DFT results

Crystal	Symmetry	Functional	Bulk modulus B [GPa]
Au3Sn2Te2	C2/m	r²SCAN+rVV10	52